Computed values

Within r2SCAN shifted to the HSE06 gap, LaGdCu₂O₂Te₂ in #99 is found to have a n_o(589 nm) of 3.15 and a refractive index n in the crystallographic c direction at λ = 589 nm of 3.03.
Within r2SCAN shifted to the HSE06 gap, CdSiN₂ in #122 is found to have a n_o(589 nm) of 2.31 and a refractive index n in the crystallographic c direction at λ = 589 nm of 2.25.
Within r2SCAN+rVV10 shifted to the HSE06 gap, CeOAt in #129 is found to have a n_o(589 nm) of 2.13 and a refractive index n in the crystallographic c direction at λ = 589 nm of 2.04.
C12H14AgN3O3S in Pc was studied in r2SCAN+rVV10 shifted to the HSE06 gap, where its refractive index at 589 nm at 4° to the c axis equals 1.66, its refractive index n along [010] at λ = 589 nm equals 1.92 and its refractive index at 589 nm nearly parallel to a* equals 2.05.
Within r2SCAN shifted to the HSE06 gap, Ca10O(PO4)6 in P-6 is found to have a n_o(589 nm) of 1.68 and a refractive index n in the crystallographic c direction at λ = 589 nm of 1.69. In the lab, Ca10O(PO4)6 (voelckerite (apatite group)) shows a refractive index of 1.633 (at 589 nm).
Within r2SCAN+rVV10 shifted to the HSE06 gap, copper(I) iodide in #164 is found to have a n_o(589 nm) of 2.40 and a refractive index n in the crystallographic c direction at λ = 589 nm of 2.49. In experiments on CuI (F-43m), the refractive index is 2.346 (at 589 nm, 298 K). In experiments on CuI (phase not stated), the refractive index is 2.346 (at 589 nm, cubic form).
ScGaTe3 in Pnma was studied in r2SCAN+rVV10 shifted to the HSE06 gap, where its real part of the refractive index for E ∥ a at 589 nm equals 3.61, its refractive index n along [010] at λ = 589 nm equals 3.54 and its refractive index n in the crystallographic c direction at λ = 589 nm equals 3.58.
Within r2SCAN+rVV10 shifted to the HSE06 gap, Tl₂ZrBr₄Cl₂ in #12 is found to have a real part of the refractive index at 589 nm with the electric field 52° off the a axis of 2.17, a refractive index n along [010] at λ = 589 nm of 2.20 and a refractive index at 589 nm at 14° to the c axis of 2.23.
CaBiGaB2O7 in Cmm2 was studied in r2SCAN shifted to the HSE06 gap with spin–orbit coupling, where its real part of the refractive index for E ∥ a at 589 nm equals 2.08, its refractive index n along [010] at λ = 589 nm equals 2.00 and its refractive index n in the crystallographic c direction at λ = 589 nm equals 2.05.
NaNiPdO4 in Imma was studied in r2SCAN+U shifted to the HSE06 gap, where its real part of the refractive index for E ∥ a at 589 nm equals 2.85, its refractive index n along [010] at λ = 589 nm equals 2.87 and its refractive index n in the crystallographic c direction at λ = 589 nm equals 2.61.
CsNp₂Cl₆ in #12 was studied in r2SCAN+rVV10 shifted to the HSE06 gap, where its refractive index n along [010] at λ = 589 nm equals 1.52, its refractive index at 589 nm at 44° to the c axis equals 1.67 and its real part of the refractive index at 589 nm with the electric field 42° off the a axis equals 1.82.
Rb₂Cu₂HfTe₄ in #21 was studied in r2SCAN+rVV10 shifted to the HSE06 gap, where its real part of the refractive index for E ∥ a at 589 nm equals 2.93, its refractive index n along [010] at λ = 589 nm equals 2.78 and its refractive index n in the crystallographic c direction at λ = 589 nm equals 2.91.
Within r2SCAN+rVV10 shifted to the HSE06 gap, Tl₃CeDy₂S₆ in #12 is found to have a real part of the refractive index at 589 nm with the electric field 26° off the a axis of 2.49, a principal refractive index at 589 nm (26° from b) of 2.49 and a refractive index n for 589 nm light polarised normal to (001) of 2.54.
ZnNiF₄ in #2 was studied in r2SCAN+U shifted to the HSE06 gap, where its principal refractive index at 589 nm (27° from b) equals 1.54, its real part of the refractive index at 589 nm with the electric field 35° off the a axis equals 1.56 and its refractive index at 589 nm at 14° to the c axis equals 1.58.
Ag₂PbHgCl₆ in #146 was studied in r2SCAN+rVV10 shifted to the HSE06 gap, where its n_o(589 nm) equals 2.14 and its refractive index n in the crystallographic c direction at λ = 589 nm equals 2.10.
Within r2SCAN+rVV10 shifted to the HSE06 gap, C₁₀H₁₅N₃O₂ in #13 is found to have a real part of the refractive index at 589 nm with the electric field 48° off the a axis of 1.54, a refractive index n along [010] at λ = 589 nm of 2.03 and a refractive index at 589 nm at 34° to the c axis of 2.40.